DFT results

According to HSE06, BaPt2In2 (space group I4/mmm) (at 3 GPa) has an average volume per atom of 23.6 Å³ per atom.

At the PBEsol level, WCo2Cu (space group #139) shows a Debye temperature Θ_D from the average sound velocity of 443.6 K.

According to r2SCAN, CrSbF6 (space group #148) has a mass per unit volume of 4.145 g cm⁻³, an average nearest-neighbor distance of 1.950 Å and an average Cr-site bond length (6 nearest neighbors) of 1.914 Å.

According to r2SCAN, MgRh5 (space group #155) has a density of electronic states g(E) within roughly 0.2 eV on either side of the Fermi level of 1.377 states/eV per atom.

At the PBEsol level, K2ScSbTe3S (space group #6) (-2.4% uniaxial strain parallel to [001]) shows an average volume per atom of 30.5 Å³ per atom.

At the r2SCAN level, Ba2VO4 (space group #139) shows a lowest Γ-point phonon frequency excluding acoustic modes (imaginary reported as negative) of -104.5 cm-1.

Experiment gives unstrained Nb2AlC (MAX phase) a band gap of 0 eV (metallic, no gap). According to r2SCAN+D3(BJ), Nb2AlC (space group R-3m) (+3% biaxial strain in the (0001) plane, other dimensions held) has a computed band gap E_g of 0.00 eV.

According to PBEsol, CaAu3Si (space group #107) has a density of electronic states g(E) within roughly 0.2 eV on either side of the Fermi level of 0.360 states/eV per atom, a direction-averaged ω_p of 5.790 eV, an in-plane Drude plasma frequency of 5.819 eV, a c-axis Drude plasma frequency of 5.732 eV, a direction-averaged resistivity scaling figure of merit (ρ_0λ) of 12.69 10⁻¹⁶ Ω m² and an ab-plane ρ × λ of 12.29 10⁻¹⁶ Ω m².